{"compound": "Ag3In2", "space_group": "P-3m1", "method": "HSE06", "density of states within about 0.2 eV of the Fermi energy [states/eV per atom]": 0.234}
{"compound": "Au2Cu", "space_group": "Cmcm", "system": "+2% (001) biaxial strain, out-of-plane dimension fixed", "method": "PBEsol", "density of states within about 0.2 eV of the Fermi energy [states/eV per atom]": 0.289, "energy difference ΔE with respect to the unstrained lattice [meV/atom]": 11.99, "mean in-plane stress (negative in compression) [GPa]": 6.235}
{"compound": "CrPt6Mn", "space_group": "P4/mmm", "method": "PBEsol", "density of states within about 0.2 eV of the Fermi energy [states/eV per atom]": 1.132, "spin polarization ratio near the Fermi energy [%]": 50.40, "maximum site-projected spin moment [μ_B]": 3.714, "MCA energy (positive for easy-axis anisotropy) [meV/atom]": 0.024, "uniaxial magnetocrystalline anisotropy constant Ku (positive for easy axis) [MJ/m³]": 0.263, "orbital moment of the most magnetic element [μ_B]": 0.058}
{"compound": "Sc5GaTe4", "space_group": "I4/m", "system": "under an applied pressure of 1 GPa", "method": "PBEsol", "density of states within about 0.2 eV of the Fermi energy [states/eV per atom]": 0.486}
{"compound": "TiV2Cu", "space_group": "P4mm", "system": "on the lattice of TiNb2Cu", "method": "MS-B86bl", "density of states within about 0.2 eV of the Fermi energy [states/eV per atom]": 1.389, "⟨vF⟩ [10⁵ m/s]": 2.081}
{"compound": "LaScPtPdZn4", "space_group": "Amm2", "method": "r2SCAN", "density of states within about 0.2 eV of the Fermi energy [states/eV per atom]": 0.561}
{"compound": "Fe2WCSn", "space_group": "P4/mmm", "system": "+2% biaxial strain in the (001) plane", "method": "r²SCAN+rVV10", "density of states within about 0.2 eV of the Fermi energy [states/eV per atom]": 0.543, "spin polarization ratio near the Fermi energy [%]": -73.69, "maximum site-projected spin moment [μ_B]": 2.275, "orbital moment of the most magnetic element [μ_B]": 0.085, "energy difference ΔE with respect to the unstrained lattice [meV/atom]": 14.33, "mean in-plane stress (negative in compression) [GPa]": 8.308}
{"compound": "Ta4RhNi", "space_group": "I422", "method": "WC", "density of states within about 0.2 eV of the Fermi energy [states/eV per atom]": 0.854}
{"compound": "Ge5SiC4", "space_group": "Imm2", "system": "under an applied pressure of 6 GPa", "method": "PBEsol", "density of states within about 0.2 eV of the Fermi energy [states/eV per atom]": 0.267}
{"compound": "AuZnBi", "space_group": "Cmcm", "method": "r²SCAN+rVV10", "density of states within about 0.2 eV of the Fermi energy [states/eV per atom]": 0.293}
{"compound": "NiAgPd2In2", "space_group": "P3m1", "method": "rMS-RPBEl", "density of states within about 0.2 eV of the Fermi energy [states/eV per atom]": 0.450}
{"compound": "FeB-type zirconium monogermanide", "system": "under an applied pressure of 4 GPa", "method": "PBEsol", "density of states within about 0.2 eV of the Fermi energy [states/eV per atom]": 0.229}